We ran DFT-PBEsol on Ni4CdGe (P-6m2, hexagonal) and found that its volume is 12.3 Å³ per atom.
We ran PET-OMAD-S (machine-learned potential) on Y2InGaSe6 (P-6m2, hexagonal) (at a pressure of 16 GPa) and found that its volume is 22.6 Å³ per atom.
When TiNbAl4 (Amm2, orthorhombic) is calculated with DFT-PBEsol, the volume is 15.8 Å³ per atom.
We ran DFT-PBE on Li2AgAuPd2O4 (Pmm2, orthorhombic) (+2% isotropic strain within the (100) plane) and found that its volume is 13.2 Å³ per atom.
When YbScSi2 (Amm2, orthorhombic) (+0.75% isotropic strain within the (100) plane) is calculated with MACE-MPA-0 (machine-learned potential), the volume is 20.5 Å³ per atom.
When BiSbSe2Te (R3m, rhombohedral) (ε_[1-100] = -2%, uniaxial) is calculated with PBE+D3(BJ), the volume is 28.6 Å³ per atom.
When In3PAsSb (P3m1, trigonal) is calculated with PBEsol+D3(BJ), the volume is 28.2 Å³ per atom.
We ran MACE-MPA-0 (machine-learned potential) on B5P3As2 (R3m) (+2% biaxial strain in the (0001) plane) and found that its volume is 12.9 Å³ per atom.